First-principles data

Ni₃Ir (Pmmn); DFT-r2SCAN; Ni–Ni nearest-neighbor distance: 2.52 Å; shortest Ni–Ir distance: 2.53 Å
Rb₂MnPdBr₆ (Fm-3m); r²SCAN+U+rVV10; shortest Mn–Br distance: 2.63 Å; shortest Pd–Br distance: 2.64 Å; shortest Rb–Br distance: 3.72 Å
Bi₂₅MnO₄₀ (C2); r²SCAN+U; shortest Mn–O distance: 1.69 Å; shortest Bi–O distance: 2.06 Å
Cd₂GaSbO₆ (R3); DFT-r2SCAN; shortest Ga–O distance: 1.97 Å; shortest Sb–O distance: 1.98 Å; shortest Cd–O distance: 2.20 Å
Tl₂HgMnBr₆ (P-1); r²SCAN+U+rVV10; shortest Hg–Br distance: 2.60 Å; shortest Mn–Br distance: 2.62 Å; shortest Tl–Br distance: 3.29 Å
Y6Ru2In (Immm); DFT-r2SCAN; Ru–Ru nearest-neighbor distance: 2.57 Å; shortest Y–Ru distance: 2.75 Å; shortest Ru–In distance: 3.14 Å; shortest Y–In distance: 3.17 Å
NaPb₂VF₈ (P-1); r²SCAN+U; shortest V–F distance: 1.93 Å; shortest Na–F distance: 2.20 Å; shortest Pb–F distance: 2.36 Å
CeSc₂I₆ (C2/m); r²SCAN+rVV10; shortest Sc–I distance: 2.90 Å; shortest Ce–I distance: 3.21 Å
Y₃Rh₈Sb₄ (Fm-3m); DFT-r2SCAN; shortest Rh–Sb distance: 2.64 Å; shortest Y–Sb distance: 2.93 Å
CsCe₂Cl₆ (P-31m); r²SCAN+U; shortest Ce–Cl distance: 2.86 Å; shortest Cs–Cl distance: 3.52 Å
Bi₂NiRuO₆ (P2₁/c); r²SCAN+U; shortest Ru–O distance: 1.95 Å; shortest Ni–O distance: 2.06 Å; shortest Bi–O distance: 2.26 Å
Nb₃V₃Rh₂ (Pmm2); DFT-r2SCAN; shortest Nb–V distance: 2.44 Å; V–V nearest-neighbor distance: 2.45 Å; Nb–Nb nearest-neighbor distance: 2.49 Å; shortest V–Rh distance: 2.73 Å; shortest Nb–Rh distance: 2.75 Å
LiZnCrF₆ (P-31c); r²SCAN+U; shortest Cr–F distance: 1.91 Å; shortest Li–F distance: 1.99 Å; shortest Zn–F distance: 2.05 Å
K₆GeBr₈ (R-3); r²SCAN+rVV10; shortest Ge–Br distance: 2.83 Å; shortest K–Br distance: 3.26 Å
C₇H₁₇Br₂MnNO₄ (P2₁); r²SCAN+rVV10; shortest H–O distance: 0.98 Å; shortest N–H distance: 1.03 Å; shortest H–C distance: 1.09 Å; shortest C–O distance: 1.25 Å; shortest Mn–O distance: 2.15 Å; shortest H–Br distance: 2.29 Å
Ca₆Ag₂NS (P2₁/c); r²SCAN+rVV10; shortest Ca–N distance: 2.41 Å; shortest Ca–S distance: 2.74 Å; shortest Ca–Ag distance: 3.11 Å
La₈CoAu₂ (C2/m); DFT-r2SCAN; shortest La–Au distance: 3.03 Å; shortest La–Co distance: 3.06 Å
DyCuGe (P6₃mc); DFT-r2SCAN; shortest Cu–Ge distance: 2.46 Å; shortest Dy–Cu distance: 2.93 Å
Au₆InSb (I4/mmm); DFT-r2SCAN; Au–Au nearest-neighbor distance: 2.77 Å; shortest Au–In distance: 2.77 Å; shortest Au–Sb distance: 2.87 Å
La₂Rh₅Cu₂Sb (P4/mbm); DFT-r2SCAN; shortest Rh–Cu distance: 2.52 Å; shortest La–Cu distance: 2.74 Å; shortest Rh–Sb distance: 2.84 Å
CsCuF₅ (Immm); DFT-r2SCAN; shortest Cu–F distance: 1.76 Å; shortest Cs–F distance: 3.18 Å
Tb(HCO₂)₃ (terbium formate) (R3m); DFT-r2SCAN; shortest H–C distance: 1.10 Å; shortest C–O distance: 1.25 Å; shortest Tb–O distance: 2.37 Å
C₂₇H₂₉NO₆S (P1); r²SCAN+rVV10; shortest H–N distance: 1.02 Å; shortest C–H distance: 1.08 Å; C–C nearest-neighbor distance: 1.39 Å; shortest C–O distance: 1.40 Å; shortest O–S distance: 1.45 Å
SrNiSn (C2/m); DFT-r2SCAN; shortest Ni–Sn distance: 2.51 Å; shortest Sr–Ni distance: 2.91 Å